DFT results

crystal & method & remark & d(Al–I) in the adsorbate [Å] \\
\hline
Al(C2H5)2I adsorbed on the (110) facet of Al3Ta with Al as the terminating layer & rev-vdW-DF2 & some starts fell apart, so it may be short-lived & 2.82 \\
Al(C2H5)2I adsorbed on Al-terminated γ-TiAl(110) & rev-vdW-DF2 & some starts fell apart, so it may be short-lived & 2.96 \\